Task: estimate the PBEsol ΔSCF on r2SCAN+rVV10 geometries result for a surface Hf atom (bonded to 8 O; 2.1 Å below the adsorbate-free surface's top heavy atom) beside reacted F2 (split into 2 × F (on Hf)) on hydroxylated (-111) surface of monoclinic HfO2 (2.3 terminal OH/nm², 2.3 bridging OH/nm², 2.3 H2O/nm²) (at a coverage of 0.76/nm²) (remark: its lab check passed, but had no case like this; other products may be lower; less sure for a transition metal in a compound).
Answer: Hf 4f7/2 binding energy shift relative to the substrate peak 0.15 eV